DFT results

Compound, Symmetry, System, Theory, Remark, Result
rhombohedral Zr2NiIr3, "R-3m, #166", -, r²SCAN, -, density of states within about 0.4 eV of the Fermi level 0.927 states/eV per atom
monoclinic NbCrTe5, "P21/m, #11", "(010) slab, 9.6 Å slab", r²SCAN, -, surface energy 0.59 J/m²
trigonal Ta4V2C3, "P3m1, #156", -, r²SCAN, -, lattice constant a 3.049 Å; lattice constant c 14.38 Å
tetragonal Co8Pt, "I4/mmm, #139", -, PBEsol, -, density of states within about 0.4 eV of the Fermi level 1.112 states/eV per atom; spin polarisation near the Fermi level -57.23 %; largest spin moment on one atom 1.711 μB
In5Ga2AsSb6, Cm, "neutral Ga vacancy (next to 4 Sb), 42-atom cell", GAM, doubtful, net spin moment of the cell 0.970 μB; largest spin moment on one atom 0.105 μB
cubic perovskite strontium metasilicate, -, "neutral Sr antisite on the Si site (Sr_Si), calculated in a cell of 40 atoms", HSE06, "doubtful: the moment doesn't fit the electron count, so bands are partly filled on this k-mesh", theoretical widest gap near the Fermi level 6.693 eV; theoretical gap between filled and empty levels 0.000 eV; net spin moment of the cell 0.500 μB; largest spin moment on one atom 0.049 μB
BaIr2PdGa4, R-3m, "(11-20) surface, 8.5 Å film", BEEF-vdW, doubtful, density of states within about 0.2 eV of the Fermi level 0.537 states/eV per atom
hexagonal Cr3GaC2, "P63/mmc, #194", "neutral Cr monovacancy (V_Cr) (6-fold site), calculated in a cell of 48 atoms", r²SCAN, -, mean outward shift of the defect site's first shell of neighbours 0.056 Å; largest shift of a host atom 0.076 Å
tetragonal SrIr2Si2, "I4/mmm, #139", -, r²SCAN, -, lattice constant a 4.129 Å; lattice constant c 10.47 Å
C11b Cr2Al, I4/mmm, "Ir substituting for Al, 1 in 9", r2SCAN-L, -, density of states within about 0.4 eV of the Fermi level 0.843 states/eV per atom
monoclinic ZnHgSeTe, "C2, #5", -, Stillinger-Weber (force field), -, transverse speed of sound in a polycrystal 1.748 km/s; elastic Debye temperature 192.1 K
rhombohedral Sc5Ti3N8, "R-3m, #166", "neutral Ti antisite on the Sc site (Ti_Sc) (site 3 of 3), 32-atom cell, chemical potentials of the pure elements", r2SCAN+D3(BJ), -, formation energy 0.75 eV